{"compound": "W monomer on Cu(111) with a quarter of the first-layer atoms replaced by In", "method": "r2SCAN+rVV10", "remark": "the adatom is metastable, as it's lower once it enters or rearranges the surface; functionals disagree on its spin; the added element's arrangement is assumed", "energy change on exchange with a surface atom [eV]": -1.403}
{"compound": "clean Si(111)-2×2 with adatoms", "system": "gain peak (mostly the symmetric Si-H stretch of SiH2 bonded to C and Si) in the infrared difference spectrum (after less before, reacting groups only, field normal to the surface, 20 cm-1 line width) of the step SiH3CH3(g) → SiH2CH3* + H* (at an adatom and the nearest rest atom (bare Si and bare Si)), 1.5 nm² cell", "method": "r2SCAN+rVV10", "remark": "not checked against measurements; this method's intensities are noisy on Si and Ge, and weak ones by twofold or more; the product may have lower forms", "infrared intensity gained (per cell, as that of one line of the same height) [km/mol]": 6.4}
{"compound": "amorphous In-Ga-Zn oxide (In:Ga:Zn = 2:3:1)", "system": "Ga atom (bonded to 4 O at 1.83 to 1.86 Å) (the higher in coupling of 2 such), defect-free, quenched sample 1", "method": "HSE06 on r2SCAN geometries", "remark": "such values missed their lab check; a learned potential made the glass", "quadrupole coupling C_Q of ⁷¹Ga [MHz]": 10.9}
{"compound": "amorphous In-Ga-Zn oxide (In:Ga:Zn = 1:3:6)", "system": "O atom (neighbours Ga at 1.84 Å (which has 4 O), Zn at 1.93 Å (4 O), Zn at 1.97 Å (4 O), Zn at 2.39 Å (5 O)), defect-free, quenched sample 1, 1 eV broadening, energy scale calibrated to ZnO's measured peak", "method": "r2SCAN with half a core hole", "remark": "not checked against measurements; a learned potential made the glass", "peak cross-section of the O K-edge absorption (1st of 2 peaks) [Mb]": 1.18, "peak cross-section of the O K-edge absorption (2nd of 2 peaks) [Mb]": 1.10}
{"compound": "amorphous indium gallium zinc oxide with an atomic ratio of In:Ga:Zn = 3:2:1", "system": "O atom (bonded to 2 In and 2 Ga; 2.43 Å from the defect) at interstitial H (charge -1; as H on metal; nearest metals In at 1.9 Å, In at 1.9 Å, Zn at 2.7 Å, In at 3.2 Å and In at 3.3 Å)", "method": "HSE06 on r2SCAN geometries", "remark": "such values missed their lab check; a learned potential made the glass; usually not the lowest form at this charge", "quadrupole coupling C_Q of ¹⁷O [MHz]": 4.02}
{"compound": "theta-aluminum oxide", "space_group": "C2/m, No. 12", "system": "complex of O-site N and O-site F, in its lowest form at each charge", "method": "DFT (r2SCAN)", "remark": "not checked against measurements", "lowest principal value of the elastic dipole (positive if it expands the crystal) (charge 0) [eV]": 4.1, "middle principal value of the elastic dipole (positive if it expands the crystal) (charge 0) [eV]": 5.4, "highest principal value of the elastic dipole (positive if it expands the crystal) (charge 0) [eV]": 6.3}
{"compound": "the gas-phase dissociation SiEt2⁺ → SiEt + C2H5⁺", "method": "ωB97M-V//ωB97X-D3(BJ)", "remark": "not checked against measurements", "dissociation energy at 0 K [eV]": 3.49}
{"compound": "InGaZnO₄ (amorphous, low density, 5.53 g/cm³)", "system": "O atom (bonded to 3 In; 3.96 Å from the defect) at interstitial H (charge -1; as a hydroxyl; nearest metals In at 2.5 Å, In at 2.7 Å, Ga at 2.9 Å, In at 3.0 Å and Ga at 3.0 Å)", "method": "DFT (r2SCAN)", "remark": "not checked against measurements; a learned potential made the glass; it may ionize in a larger cell; metals trap two of the electrons, and in HSE06 such forms are almost never as stable as charge +1; without the cell's charged background, about 0.2 eV higher per unit of positive charge; with the core hole its sign may differ", "initial-state O 1s binding-energy shift (relative to its element's mean in the defect-free film) [eV]": -0.87, "initial-state O 1s binding-energy shift (relative to the same atom without the defect) [eV]": -0.61}
{"compound": "Ruddlesden-Popper-type Ca₂ZrO₄", "system": "(001) film at +2% biaxial strain, space group Pbca, the ideal Ruddlesden-Popper cell's axes a ≤ b", "method": "DFT (PBEsol)", "remark": "the same calculation in PBEsol on the r2SCAN+rVV10 structure missed its lab check", "optical permittivity along a": 4.21, "optical permittivity along b": 4.21, "optical permittivity along c": 4.06}
{"compound": "the gas-phase dissociation TeO3⁺ → TeO2⁺ + O", "method": "ωB97M-V//ωB97X-D3(BJ)", "remark": "not checked against measurements; unsure, as CCSD(T) disagrees; spin-contaminated", "dissociation energy at 0 K [eV]": 1.02}
{"compound": "tetragonal (P4mm) BaTiO₃(001) sandwiched between short-circuited Rh(001) electrodes", "system": "16 cation planes thick, ending in TiO2 below and BaO above, fcc Rh strained to fit the film, abrupt single-domain model, polarized toward the top interface, planes counted from the interface that the polarization points away from", "method": "r2SCAN+rVV10", "remark": "not checked against measurements", "mean cation Bader charge in cation plane 1 [e]": 2.14, "mean cation Bader charge in cation plane 2 [e]": 1.57, "mean cation Bader charge in cation plane 3 [e]": 2.28, "mean cation Bader charge in cation plane 4 [e]": 1.56, "mean cation Bader charge in cation plane 5 [e]": 2.28, "mean cation Bader charge in cation plane 6 [e]": 1.56}
{"compound": "the third transition state in the aqueous cleavage of the Ti-N bond of Ti(OH)3-NH2 (a cluster model of the oxidised surface of a nitride of Ti) by HF2⁻", "system": "3 further explicit waters, etchant at 1 mol/L, a path on which the metal first binds the new group; at this point: Ti-N breaks", "method": "B3LYP-D4/C-PCM", "Ti-N distance (bond to the leaving group) [Å]": 3.104, "magnitude of the imaginary frequency [cm-1]": 98}